First-principles data

## tetragonal AlSnSe₂ (space group I4/mcm)
DFT-PBEsol results
elastic constant C33: 99.33 GPa
elastic constant C44: 12.99 GPa
maximum phonon frequency at Γ (simulation cell): 402.3 1/cm
VRH Poisson's ratio: 0.336
aggregate compressional wave velocity V_P: 3.418 km/s
polycrystalline transverse sound velocity: 1.697 km/s

## tetragonal PdIn₂ (space group P4/mmm)
hybrid DFT (HSE06) results
calculated energy gap: 0.00 eV